{"compound": "reduced-density amorphous InGaZnO₄ (ρ = 4.75 g cm⁻³)", "system": "H atom (of a hydroxyl; nearest O at 0.977 and 1.97 Å; its O has In at 2.08 Å (which has 4 O), In at 2.18 Å (6 O)) at interstitial H (charge -1; as a hydroxyl; nearest metals In at 2.6 Å, Zn at 2.7 Å, In at 2.7 Å, Ga at 3.0 Å and Ga at 3.1 Å)", "method": "DFT-r2SCAN", "remark": "such values missed their lab check, which had only other elements; a learned potential made the glass; metals trap two of the electrons, and in HSE06 such forms are almost never as stable as charge +1", "nuclear quadrupole coupling constant C_Q of ²H [MHz]": 0.257, "η (EFG)": 0.07}